Calculated properties

Compound	Symmetry	Case	Functional	Remark	Result
SnBeK₂Se₄	No. 121	-	PBEsol	-	net magnetization 0.00 μB/atom
AlAgSi₂O₆	No. 15	-	HSE06	-	cell volume per atom 10.5 A^3/atom
ZnCuLiTe₂ (01-15)	No. 160	-	r2SCAN	-	surface energy per unit area 0.32 J m⁻²
ScTiTaOs4Al	P4/mmm	(211) surface	r2SCAN	-	surface energy per unit area 3.09 J m⁻²
In₄IrSr (012)	No. 51	-	r2SCAN	-	surface energy per unit area 0.85 J m⁻²
TaMo5HTe6Se2	P31	-	r2SCAN	-	net magnetization 0.00 μB/atom
AlGa₇As₈	No. 216	-	r²SCAN+rVV10	-	compression modulus 75 GPa
Si₂C₃N₆	No. 167	-	HSE06	-	net magnetization 0.00 μB/atom
Cu₁₀Ag₁₂Li₁₂Se₃I₃₂	No. 3	-	r²SCAN+rVV10	-	heat of formation -0.54 eV per atom
BeCdGe2As4	Pc	put: acceptor, on: cation, density: saturated, kelvin: 300, level: hse06-edges	py-sc-fermi, on r²SCAN's energies with HSE06's band edges	or more	log₁₀(incorporated acceptor concentration/cm⁻³) 20.7
rutile chromium(IV) oxide	-	face: (0 0 1)	PBEsol	with most of the surface rearranged	A({001})/A_total from the Wulff construction 4 %
YLiC₆Te₂	No. 11	-	r²SCAN+rVV10	-	theoretical density 4.05 g/cm3; E_compound − E_competing phases 49 meV/atom; cohesion energy 6.29 eV per atom; D(E_F) 0.01 per eV per atom